HSE06+D3(BJ) run on β-arsenic(III) telluride [R-3m, No. 166], Ca_Te center (6-fold site), substitution level 1/21 (remark: doubtful: it includes the strain energy of another functional's geometry) finished: ΔE_sub = -1.06 eV
r2SCAN run on lithium magnesium iron oxide LiMgFeO3 [C2, No. 5], Vac_Mg^{×} center, supercell size: 36 atoms finished: net magnetic moment of the simulation cell (spin only) = 2 Bohr magnetons, maximum local spin moment = 3.989 Bohr magnetons
HSE06 run on Al3PAsSb [C222, No. 21] finished: theoretical largest gap near EF = 1.586 eV, theoretical HOMO-LUMO energy gap ΔEHL = 1.586 eV
AM05 run on lithium silver lead chloride LiAgPb2Cl6 [R3, No. 146], Ag_Pb^{×} center (site 1 of 2), 40-site supercell, all Δμ = 0 relative to the elemental phases (remark: doubtful: it includes the strain energy of another functional's geometry) finished: ΔEf = 2.90 eV
PBEsol run on Al2InP2As, (100)-cut slab, thickness ≈ 8 Å, indices referred to the ordered cell, Sb substituted for the outermost As finished: E_vac − E_VBM = 4.86 eV
r2SCAN run on MgNb2Ir2 intermetallic [P4/mbm, No. 127] finished: D(E) averaged from about 0.4 eV below to about 0.4 eV above EF = 0.591 states/eV per atom
PBEsol run on AuGa intermetallic [Pnma, No. 62], (100) facet, 12.1 Å thick layer finished: γ_surf = 1.03 J/m²
PBEsol run on potassium chromium oxide KCr3O8 [P-1, No. 2], Vac_Cr^{×} center (4-fold site), supercell size: 36 atoms (remark: doubtful: it relaxed to a cell whose proportions differ from the given one's by over 8%) finished: net magnetic moment of the simulation cell (spin only) = 3 Bohr magnetons, maximum local spin moment = 1.909 Bohr magnetons
r2SCAN run on Al2In2AsSb3 [Pm, No. 6], As_Al^{×} center (next to 1 As and 3 Sb), supercell size: 32 atoms finished: theoretical HOMO-LUMO energy gap ΔEHL = 0.178 eV
r2SCAN+rVV10 run on niobium vanadium iodide NbVI6 [P-31m, No. 162], Nb_I^{×} center, 24-site supercell, all Δμ = 0 relative to the elemental phases finished: ΔEf = 4.07 eV
HSE06 run on La2Zr2O7 [Fd-3m], Ti substituting for La, 1 in 8 finished: theoretical largest gap near EF = 2.756 eV, theoretical HOMO-LUMO energy gap ΔEHL = 2.756 eV, net magnetic moment of the simulation cell (spin only) = 1 Bohr magnetons, maximum local spin moment = 0.729 Bohr magnetons
WC run on wurtzite InP [P63mc], Ni substituting for In, 1 in 18 (remark: doubtful: the moment doesn't fit the electron count, so bands are partly filled on this k-mesh) finished: net magnetic moment of the simulation cell (spin only) = 1.498 Bohr magnetons, maximum local spin moment = 0.741 Bohr magnetons